Computed values

A (2 2 1)-oriented surface of MnFeGa$_{2}$ (space group P4/mmm, tetragonal) was studied in r²SCAN, where its work function equals 4.32 eV.